[HSE06, on the structure from r²SCAN+U] monoclinic Ra₂MnO₆H₆ in P2₁/c, No. 14: electronic permittivity = 3.00
[isotropic Eliashberg theory in r²SCAN] α-Ti in P63/mmc: superconducting temperature by isotropic Eliashberg theory = 2.1 K; vs experimental value: superconducting temperature = 0.39 K (bulk)